Calculated properties

At the r²SCAN+rVV10 level, Ga3Al2InSb6 [Cm, no. 8] shows a computed bandgap energy of 0.00 eV. According to r²SCAN, a neutral Mo-on-W antisite (Mo_W) in ordered W0.25Mo0.75N [P-6m2, no. 187] (supercell of 32 atoms) has an electronic DOS in a window of about ±0.4 eV centered on the Fermi energy of 0.399 states/eV per atom. According to SCAN, rocksalt calcium monoselenide has a V/N of 26.0 Å³/atom. At the optB88-vdW level, a neutral Si monovacancy (V_Si) (site 1 of 2) in ordered Sn0.25Si0.75O2 [Cmmm, no. 65] (supercell of 24 atoms) shows a net μ_spin per cell of 3.96 μB and a maximum spin magnetic moment on a single atom of 0.552 μB. According to PBE, Li5Sn2(0001) [R-3m, no. 166] (6.6 Å thick film) has a surface formation energy of 0.67 J/m². At the r²SCAN+rVV10 level, ullmannite-type PdSbS(001) [P2_13, no. 198] (9.4 Å thick film) shows a work function of 4.94 eV. According to r²SCAN, C-site B (B_C) in Na2PdC2 [P-3m1, no. 164] (substituted fraction x = 1/12) (remark: doubtful) has a net μ_spin per cell of 0.999 μB and a maximum spin magnetic moment on a single atom of 0.270 μB. At the PBEsol level, ScAl2In3N6(010) [C2/m, no. 12] (9.4 Å thick film) shows a surface formation energy of 2.22 J/m². According to EAM (force field), NiAgAl2 [R-3m] (remark: doubtful: it relaxed to a cell whose proportions differ from the given one's by over 8%) has an isotropic shear modulus μ (Hill approximation) of 34.16 GPa, a VRH-averaged elastic modulus E of 92.37 GPa, a C11 of 174.5 GPa, a C12 of 88.33 GPa, a C13 of 70.47 GPa and a C33 of 140.0 GPa. At the PBEsol level, orthorhombic calcium titanium trioxide(001) (8.0 Å thick film) shows a computed minimum direct band gap of 2.293 eV. As measured, bulk CaTiO3 (orthorhombic perovskite, Pnma) has a smallest direct gap of 3.5 eV (Gamma-Gamma, approximate). According to HSE06, MoTa2VO8 [Cm, no. 8] has a magnetization M of 0.25 μB per atom. At the PBEsol level, rhombohedral germanium(II) telluride(11-20) (12.7 Å thick film) shows an IP of 4.81 eV.